Computed values

formula & system & theory & remark & result \\
\hline
amorphous SiO2 with 4.1 OH per nm² & C atom (in a molecule with no bond to the surface; bonded to 3 H and C; C-C 1.52 Å; one of 2 alike) of intact adsorbed Zr(NEtMe)4, coverage 0.69 per nm² & r2SCAN on r2SCAN+rVV10 geometries & one small patch, and a learned potential made the glass; the surface is metastable, as it has a lower form; at best metastable, as a reacted form is lower & ground-state Bader charge of C -0.04 e; atoms-in-molecules (AIM) charge on C with the core vacancy present and its charge counted -1.10 e; ΔN$_{Bader}$ of the adsorbate (core-hole state minus ground state, overestimates charge transfer) 0.05 \\
bare Ru(0001) & C atom (in C5H7O2; bonded to O and 2 C, and to Ru of the surface) of the adsorbed product of the step Cu(acac)2 → Cu(acac)* + acac*, coverage 0.99 per nm² & r2SCAN on r2SCAN+rVV10 geometries & the product may have lower forms & ground-state Bader charge of C 0.67 e; atoms-in-molecules (AIM) charge on C with the core vacancy present and its charge counted -0.47 e; ΔN$_{Bader}$ of the adsorbate (core-hole state minus ground state, overestimates charge transfer) 0.95 \\
amorphous HfO2 with 6.7 OH per nm² & C atom (bonded to N and 2 C; one of 2 alike) of intact adsorbed benzotriazole, coverage 0.84 per nm² & r2SCAN on r2SCAN+rVV10 geometries & one small patch, and a learned potential made the glass & ground-state Bader charge of C 0.51 e; atoms-in-molecules (AIM) charge on C with the core vacancy present and its charge counted -0.83 e; ΔN$_{Bader}$ of the adsorbate (core-hole state minus ground state, overestimates charge transfer) 0.14; range of initial-state C 1s core-level shifts among like atoms (max − min) 0.34 eV \\
bare Mo(110) surface & C atom (in C12H11Mo; bonded to H and 2 C, and to Mo of the surface) of reacted Mo(C6H6)2 (split into C12H11Mo (on Mo) and H (on Mo)), coverage 0.89 per nm² & r2SCAN on r2SCAN+rVV10 geometries & other products may be lower & ground-state Bader charge of C -0.24 e; atoms-in-molecules (AIM) charge on C with the core vacancy present and its charge counted -1.24 e; ΔN$_{Bader}$ of the adsorbate (core-hole state minus ground state, overestimates charge transfer) 0.90 \\
Si(100)-(2×1), with one H on each dimer atom & C atom (in C5H5Co; bonded to H, 2 C and Co; one of 5 alike) of the adsorbed product of the step Si-H* + CoCp2 → Si-Co(C5H5)* + CpH, coverage 0.85 per nm² & r2SCAN on r2SCAN+rVV10 geometries & the product may have lower forms & ground-state Bader charge of C -0.24 e; range of initial-state C 1s core-level shifts among like atoms (max − min) 0.44 eV \\